A sheet of NbSnS2Se2 in Cm (1 layer) was studied in PBE+D3(BJ), where its average nearest-neighbor distance equals 2.526 Å, its z_max − z_min of the atomic positions equals 3.082 Å, its a-axis length equals 3.582 Å and its b-axis lattice constant equals 6.586 Å.
A sheet of CoO8I2 in R-3 (1 layer) was studied in rev-vdW-DF2, where its average nearest-neighbor distance equals 1.827 Å, its z_max − z_min of the atomic positions equals 6.497 Å and its a-axis length equals 5.119 Å.
The (100) surface plane of tetragonal Al4 Cu1 Pt1 in No. 97 (6.0 Å thick) was studied in DFT-LDA, where its average nearest-neighbor distance equals 2.474 Å, its extent of the slab's atomic coordinates along the surface normal equals 4.853 Å and its shortest nearest-neighbor distance equals 2.463 Å.
The (010) surface plane of monoclinic Nb1 O5 V1 in No. 8 (9.3 Å thick) was studied in GGA-PBEsol, where its average nearest-neighbor distance equals 1.734 Å, its extent of the slab's atomic coordinates along the surface normal equals 8.451 Å and its shortest nearest-neighbor distance equals 1.588 Å.
The (11-20) surface of Cu2GaBi in P-6m2 (8.1 Å film) was studied in GGA-PBEsol, where its average nearest-neighbor distance equals 2.544 Å, its extent of the slab's atomic coordinates along the surface normal equals 7.492 Å and its shortest nearest-neighbor distance equals 2.412 Å.
Within GGA-PBEsol, the (100) surface of PdNiSi2 in P21 (9.0 Å film) is found to have an average nearest-neighbor distance of 2.352 Å, an extent of the slab's atomic coordinates along the surface normal of 8.078 Å and a shortest nearest-neighbor distance of 2.309 Å.
A (001) slab of C1 Nb1 (thickness ≈ 11 Å, Sc substituted for the outermost Nb) was studied in GGA-PBE, where its average nearest-neighbor distance equals 2.176 Å, its z_max − z_min of the atomic positions equals 9.044 Å and its first-neighbor distance from a substitutional site to the film's host atoms equals 2.244 Å.
Within PBE+D3(BJ), a two-dimensional (2D) nanosheet of monoclinic Mo1 S2 Se2 W1 in No. 8 (layer number N = 1) is found to have an average nearest-neighbor distance of 2.445 Å, a z_max − z_min of the atomic positions of 3.542 Å, an a-axis length of 3.217 Å and a b-axis lattice constant of 11.13 Å.
Within GGA-PBE, the (110) surface plane of tetragonal Ag1 In1 Na1 Y1 in No. 99 (10.3 Å thick) is found to have an average nearest-neighbor distance of 3.050 Å, an extent of the slab's atomic coordinates along the surface normal of 8.373 Å and a shortest nearest-neighbor distance of 2.931 Å.
Within GGA-PBE, the (110) surface plane of B2 CoFe (6.0 Å thick) is found to have an average nearest-neighbor distance of 2.429 Å, an extent of the slab's atomic coordinates along the surface normal of 4.037 Å and a shortest nearest-neighbor distance of 2.392 Å.
A two-dimensional (2D) nanosheet of rhombohedral Ga1 S1 in No. 166 (2-layer stack) was studied in PBE+D3(BJ), where its average nearest-neighbor distance equals 2.359 Å, its z_max − z_min of the atomic positions equals 12.37 Å and its mean spacing of neighbouring layers equals 7.714 Å.
Within r²SCAN, the (010) surface plane of orthorhombic Si4 Ta1 Ti1 in No. 38 (5.3 Å thick) is found to have an average nearest-neighbor distance of 2.477 Å, an extent of the slab's atomic coordinates along the surface normal of 3.794 Å and a shortest nearest-neighbor distance of 2.347 Å.
Within GGA-PBE, the (11-20) surface of rhombohedral Bi in R-3m (6.9 Å film) is found to have an average nearest-neighbor distance of 2.948 Å, an extent of the slab's atomic coordinates along the surface normal of 4.291 Å and a shortest nearest-neighbor distance of 2.856 Å.
Within GGA-PBEsol, the (001) surface plane of Pt (7.8 Å thick) is found to have an average nearest-neighbor distance of 2.728 Å, an extent of the slab's atomic coordinates along the surface normal of 5.730 Å and a shortest nearest-neighbor distance of 2.728 Å.
Within GGA-PBEsol, the (010) surface plane of monoclinic Ca1 Co4 Si4 Zr1 in No. 12 (5.7 Å thick) is found to have an average nearest-neighbor distance of 2.340 Å, an extent of the slab's atomic coordinates along the surface normal of 4.337 Å and a shortest nearest-neighbor distance of 2.171 Å.
Within GGA-PBEsol, the (100) surface plane of orthorhombic Ge1 Hf1 Si1 Zr1 in No. 31 (5.7 Å thick) is found to have an average nearest-neighbor distance of 2.574 Å, an extent of the slab's atomic coordinates along the surface normal of 4.102 Å and a shortest nearest-neighbor distance of 2.470 Å.
Within GGA-PBEsol, the (10-10) surface plane of hexagonal Ca1 Li1 P1 in No. 189 (12.0 Å thick) is found to have an average nearest-neighbor distance of 2.675 Å, an extent of the slab's atomic coordinates along the surface normal of 10.92 Å and a shortest nearest-neighbor distance of 2.562 Å.
Within GGA-PBEsol, the (11-20) surface plane of hexagonal P1 W1 in No. 187 (8.0 Å thick) is found to have an average nearest-neighbor distance of 2.415 Å, an extent of the slab's atomic coordinates along the surface normal of 6.796 Å and a shortest nearest-neighbor distance of 2.376 Å.
A (111) slab of Fe1 Ni3 (thickness ≈ 8 Å, Pt substituted for the outermost Ni) was studied in GGA-PBEsol, where its average nearest-neighbor distance equals 2.454 Å, its z_max − z_min of the atomic positions equals 6.426 Å and its first-neighbor distance from a substitutional site to the film's host atoms equals 2.469 Å.
The (001) surface plane of rocksalt SnSe in No. 225 (12.1 Å thick) was studied in GGA-PBE, where its average nearest-neighbor distance equals 2.767 Å, its extent of the slab's atomic coordinates along the surface normal equals 9.031 Å and its shortest nearest-neighbor distance equals 2.761 Å.
Within GGA-PBEsol, the (11-20) surface of AlBN2 in R3m (14.2 Å film) is found to have an average nearest-neighbor distance of 1.581 Å, an extent of the slab's atomic coordinates along the surface normal of 13.68 Å and a shortest nearest-neighbor distance of 1.452 Å.
The (100) surface plane of monoclinic Pb1 S2 Sn1 in No. 12 (14.4 Å thick) was studied in GGA-PBEsol, where its average nearest-neighbor distance equals 2.760 Å, its extent of the slab's atomic coordinates along the surface normal equals 12.22 Å and its shortest nearest-neighbor distance equals 2.632 Å.
Within GGA-PBE, the (111) surface of L12 NbZn3 in Pm-3m (6.8 Å film) is found to have an average nearest-neighbor distance of 2.714 Å, an extent of the slab's atomic coordinates along the surface normal of 4.614 Å and a shortest nearest-neighbor distance of 2.706 Å.
The (010) surface of Ti2CSi in Pmc21 (9.4 Å film) was studied in GGA-PBEsol, where its average nearest-neighbor distance equals 2.174 Å, its extent of the slab's atomic coordinates along the surface normal equals 8.468 Å and its shortest nearest-neighbor distance equals 2.057 Å.